{"compound": "FeMnCl4", "system": "sheet", "method": "PBEsol+U", "EA [eV]": 4.13}
{"compound": "wurtzite AlP", "space_group": "P63mc, hexagonal", "measured": "AlP (cubic, F-43m): density 2.4 g/cm³ (300 K)", "method": "DFT-PBE", "crystal density [g/cm³]": 2.307, "mean nearest-neighbour (NN) spacing [Å]": 2.381, "unit-cell parameter a [Å]": 3.886, "lattice parameter c [Å]": 6.380, "mean distance between the phosphorus site and the 4 closest atoms [Å]": 2.384}
{"compound": "half-Heusler NbCoSb", "space_group": "F-43m", "system": "+2.4% biaxial strain in the (001) plane", "method": "DFT (r2SCAN)", "volume [Å³/atom]": 18.0}
{"compound": "CdZn3O4", "space_group": "Cm", "system": "+2.25% biaxial strain in the (001) plane", "method": "DFT-PBE", "volume [Å³/atom]": 13.7}
{"compound": "SiGe", "space_group": "P3m1", "method": "PBEsol0", "calculated minimum direct band gap [eV]": 1.899}
{"compound": "Co3Ge2", "space_group": "P-6m2, hexagonal", "system": "+1.5% uniaxial strain along [0001]", "method": "DFT-PBEsol", "calculated energy gap [eV]": 0.00}
{"compound": "NiLi2H4", "space_group": "I4/mmm, tetragonal", "method": "DFT-PBEsol", "bulk modulus B_0 [GPa]": 35}
{"compound": "Mg2SiO4", "space_group": "P-3m1", "system": "-1% uniaxial strain along [0001]", "method": "DFT-PBEsol", "directionally averaged hole effective mass (harmonic mean) [m_e]": 3.242, "strain energy E_s [meV/atom]": 1.004, "longitudinal stress in uniaxial tension (+) or compression (−) [GPa]": -3.075}
{"compound": "CdI2-type PtSe2", "system": "+2.4% biaxial strain in the (0001) plane, other dimensions held", "method": "PBE+D3(BJ)", "near-Fermi-level density of states (DOS, window half-width ≈ 0.2 eV) [states/eV per atom]": 0.258, "strain energy E_s [meV/atom]": 16.34, "average in-plane stress (σ_xx + σ_yy)/2 (tensile > 0) [GPa]": 5.443}
{"compound": "Al2CuAgSe4", "space_group": "I-4, tetragonal", "method": "DFT-PBEsol", "volume [Å³/atom]": 22.7}
{"compound": "In4PAs3", "space_group": "R3m, rhombohedral", "method": "DFT-PBEsol", "volume [Å³/atom]": 27.5}
{"compound": "TiSnO2Se", "space_group": "Pmm2, orthorhombic", "method": "DFT-PBE", "calculated energy gap [eV]": 0.47}